{"compound": "zirconium nitride (Zr4N)", "space_group": "Cmmm, No. 65", "method": "WC", "DOS within ~0.2 eV of E_F [states/eV per atom]": 0.723}
{"compound": "ScTiN", "space_group": "P-6m2", "method": "PET-OMat-S (machine-learned potential)", "G_H [GPa]": 61.75, "isotropic Young's modulus in the Voigt–Reuss–Hill (VRH) scheme [GPa]": 157.3, "C11 [GPa]": 264.6, "C12 [GPa]": 77.40, "C13 [GPa]": 38.03, "C33 [GPa]": 218.4}